DFT results

formula  space group  system  method  remark  result  observed
orthorhombic Cd2HgTe3  Pmn21, No. 31  (100) face, 4.6 Å slab  SevenNet-l3i5 (machine-learned potential)  -  surface energy 0.11 J/m2  -
tetragonal ZrTiCu  P4/nmm, No. 129  -  GGA-PBEsol  -  elastic constant C33 169.8 GPa; elastic constant C44 59.88 GPa; Poisson's ratio (Hill average) 0.337; longitudinal speed of sound in a polycrystal 5.264 km/s; transverse speed of sound in a polycrystal 2.613 km/s; elastic Debye temperature 341.9 K  -
demicheleite-(Cl) (BiSCl)  Pnma  neutral Ar interstitial, 24-atom cell  HSE06@PBE  -  calculated widest gap near the Fermi level 2.520 eV; calculated gap between filled and empty levels 2.520 eV  undoped BiSCl (SbSI type, Pnma): band gap 1.89 eV
monoclinic Mo4S5Te3  Pm, No. 6  bismuth incorporated on the tellurium sublattice (Bi_Te) (site 1 of 3), 1 out of 6  rev-vdW-DF2  doubtful: the moment doesn't fit the electron count, so bands are partly filled on this k-mesh  net spin moment of the cell 0.809 μB; largest spin moment on one atom 0.190 μB  -
K2HfTaO6  Fm-3m  Ca substituting for K, 1 in 8  AM05  -  density of states within about 0.4 eV of the Fermi level 0.410 states/eV per atom  -
tetragonal Ta5WAu2  P-4m2, No. 115  -  PET-OMAD-S (machine-learned potential)  -  shear modulus (Hill average) 59.83 GPa; Young's modulus (Hill average) 163.7 GPa; highest zone-centre vibration of the computed cell 232.9 cm⁻¹; energy of mixing from W3Au and Ta3Au in the Pm-3n structure -1.237 meV/atom; Poisson's ratio (Hill average) 0.368; longitudinal speed of sound in a polycrystal 3.986 km/s  -
monoclinic MnCu2O5  C2/m, No. 12  neutral copper on the manganese site (Cu_Mn), 32-atom host supercell  GGA-PBEsol  -  density of states within about 0.4 eV of the Fermi level 0.572 states/eV per atom  -
tetragonal Be12Au  I4/mmm, No. 139  palladium incorporated on the gold sublattice (Pd_Au), 1 out of 4  r²SCAN  -  density of states within about 0.4 eV of the Fermi level 0.206 states/eV per atom  -